Computed values

compound, space group, functional, lowest optical phonon frequency at Γ (imaginary shown as negative) [cm^-1]
Sn2GeSi, P3m1, DFT-PBE, 36.89